Simulation summary

With VASP (PBE, full mesh), we obtain for 4 micron thick silicon with a doping level of 5E14/cm³ and containing S-Sn centers a position of the first defect level above the top of the valence band of 0.444 eV, a depth of the last defect level below the CBM of 0.380 eV and a common logarithm of the dark current of -15.6 A/cm².

Calculations on the C-Si defect in Ga₃₃In₃N₃₆ with VASP (HSE06 on PBE+U geometries) yield an E_t − E_v of 0.2872 eV, a h⁺ capture barrier of 0.00695 eV, a photoluminescence energy of 2.21 eV and a radiative electron-capture coefficient C_n of 3.57 10⁻¹³ cm³/s.